Computed values

## Sn5Si2C (P3m1, no. 156)
PBEsol results
volume: 25.8 Å³/atom

## Nb2W3Ta4 (P-3m1, no. 164)
r2SCAN results
density: 15.71 g/cm³
mean distance to the nearest neighbour: 2.772 Å
lattice constant a: 4.603 Å
lattice constant c: 8.415 Å
mean distance from the Ta site to its 8 nearest neighbours: 2.822 Å

## open-framework Si (Si24)
HSE06 results
lowest optical phonon at the zone centre (negative if imaginary): 61.18 cm⁻¹

## Cu2CdPbSTe3 (Cm)
r2SCAN+rVV10 results
density of states within about 0.2 eV of the Fermi level: 0.206 states/eV per atom

## Sr2HfS4 (I4/mmm, no. 139)
HSE06 results
onset of strong absorption (10 per μm): 2.971 eV
reflectance at 589 nm: 20.62 %
refractive index at 589 nm: 2.663
extinction coefficient at 589 nm: 0.036
refractive index at 193 nm: 2.224
extinction coefficient at 193 nm: 1.122

## Ba2ScZrO6 (Fm-3m)
r2SCAN results
energy of formation: -3.32 eV/atom

## Pb2GeSiO8 (C2/m, no. 12)
PBEsol results
lowest optical phonon at the zone centre (negative if imaginary): 66.08 cm⁻¹

## TbMn2Si2 (I4/mmm, no. 139)
PET-OMat-S (machine-learned potential) results
remark: not the ground state
volume: 15.7 Å³/atom

## Ti6Zn2C (P-62m)
PBEsol results
bulk modulus: 140 GPa

## ZnSnSe (P3m1, no. 156)
r2SCAN results
energy of formation: -0.18 eV/atom

## YAu5 (P4/mmm, no. 123)
HSE06 results
volume: 19.4 Å³/atom

## Sr2Cu3O5 (Cmmm)
BEEF-vdW results
energy of formation: -1.55 eV/atom